AbA BcB-stacked Janus bilayer MoSSe (S-Mo-Se/Se-Mo-S), planes listed from the bottom, A/B/C for anions, doped via symmetric top and back gates, Fermi-Dirac smearing of 300 K, coordinates frozen, lower vacuum potential subtracted from upper, both extrapolated to halfway between the outermost atoms by r²SCAN+rVV10 (remark: this method missed its lab check) => electrostatic potential step with 3×10¹³ holes per cm² -16.2 mV, electrostatic potential step with 1×10¹³ holes per cm² -26.8 mV, electrostatic potential step with 0.3×10¹³ holes per cm² -32.9 mV, electrostatic potential step with no carriers -36.2 mV, electrostatic potential step with 0.3×10¹³ electrons per cm² -31.3 mV, electrostatic potential step with 1×10¹³ electrons per cm² -23.3 mV
3R-like MoSi2N4 homobilayer with the stacking sequence AbBcBbA BcCaCcB, planes listed from the bottom, A/B/C for anions, doped via symmetric top and back gates, Fermi-Dirac smearing of 300 K, coordinates frozen, lower vacuum potential subtracted from upper, both extrapolated to halfway between the outermost atoms by rev-vdW-DF2 with spin-orbit coupling (remark: the same calculation in r2SCAN+rVV10 missed its lab check) => electrostatic potential step with 3×10¹³ holes per cm² 14.1 mV, electrostatic potential step with 1×10¹³ holes per cm² 42.5 mV, electrostatic potential step with 0.3×10¹³ holes per cm² 91.9 mV, electrostatic potential step with no carriers 135.6 mV, electrostatic potential step with 0.3×10¹³ electrons per cm² 82.0 mV, electrostatic potential step with 1×10¹³ electrons per cm² 37.2 mV
3-layer MoS2 with AbA BcB AbA stacking, planes listed from the bottom, A/B/C for anions, doped via symmetric top and back gates, Fermi-Dirac smearing of 300 K, coordinates frozen, lower vacuum potential subtracted from upper, both extrapolated to halfway between the outermost atoms by r²SCAN+rVV10 (remark: this method missed its lab check) => electrostatic potential step with 3×10¹³ holes per cm² 0.0 mV, electrostatic potential step with 1×10¹³ holes per cm² 0.0 mV, electrostatic potential step with 0.3×10¹³ holes per cm² 0.0 mV, electrostatic potential step with no carriers 0.0 mV, electrostatic potential step with 0.3×10¹³ electrons per cm² 0.0 mV, electrostatic potential step with 1×10¹³ electrons per cm² 0.0 mV
MoSe2 multilayer with 3 layers ordered AbA, CaC, AbA from bottom to top, planes listed from the bottom, A/B/C for anions, doped via symmetric top and back gates, Fermi-Dirac smearing of 300 K, coordinates frozen, lower vacuum potential subtracted from upper, both extrapolated to halfway between the outermost atoms by r²SCAN+rVV10 (remark: this method missed its lab check) => electrostatic potential step with 3×10¹³ holes per cm² 0.0 mV, electrostatic potential step with 1×10¹³ holes per cm² 0.0 mV, electrostatic potential step with 0.3×10¹³ holes per cm² 0.0 mV, electrostatic potential step with no carriers 0.0 mV, electrostatic potential step with 0.3×10¹³ electrons per cm² 0.0 mV, electrostatic potential step with 1×10¹³ electrons per cm² 0.0 mV
AbA BcB CaC AbA homostructure of 4 WSe2 monolayers, planes listed from the bottom, A/B/C for anions, doped via symmetric top and back gates, Fermi-Dirac smearing of 300 K, coordinates frozen, lower vacuum potential subtracted from upper, both extrapolated to halfway between the outermost atoms by rev-vdW-DF2 (remark: the same calculation in r2SCAN+rVV10 missed its lab check) => electrostatic potential step with 3×10¹³ holes per cm² -39.6 mV, electrostatic potential step with 1×10¹³ holes per cm² -105.9 mV, electrostatic potential step with 0.3×10¹³ holes per cm² -142.2 mV, electrostatic potential step with no carriers -160.5 mV, electrostatic potential step with 0.3×10¹³ electrons per cm² -140.0 mV, electrostatic potential step with 1×10¹³ electrons per cm² -100.2 mV
a parallel bilayer of WS2 on MoS2 in AbA BcB stacking, sites lettered from the bottom, anions in capitals, strained to a common lattice, doped by two symmetric gates, carriers at 300 K, atoms held fixed, steps are vacuum above minus below, each extrapolated to the plane midway between the outermost atoms by rev-vdW-DF2 with spin-orbit coupling (remark: the same calculation in r2SCAN+rVV10 missed its lab check) => electrostatic potential step with 3×10¹³ holes per cm² 34.5 mV, electrostatic potential step with 1×10¹³ holes per cm² -4.2 mV, electrostatic potential step with 0.3×10¹³ holes per cm² -19.6 mV, electrostatic potential step with no carriers -26.6 mV, electrostatic potential step with 0.3×10¹³ electrons per cm² -4.9 mV, electrostatic potential step with 1×10¹³ electrons per cm² 36.3 mV